Within LAK on r2SCAN geometries, an In atom (neighbours O at 2.04, 2.11, 2.15, 2.16 and 2.21 Å; nearest metal In at 3.13 Å; 2.56 Å from the defect) at an O vacancy (charge +1; the missing O was bonded to 2 In and 1 Ga; nearest metals Ga at 2.0 Å, In at 2.3 Å, In at 2.6 Å, Zn at 2.8 Å and In at 3.1 Å) in a-InGaZnO4 cooled at a rate of 270 × 10¹² K/s (remark: a learned potential made the glass; this form is never the stable one in HSE06) is found to have a s contribution to the local spin moment in the PAW sphere of 0.003 electrons, an atomic p spin population (PAW sphere) of 0.002 electrons and a d contribution to the atomic spin moment inside the PAW sphere of 0.002 electrons.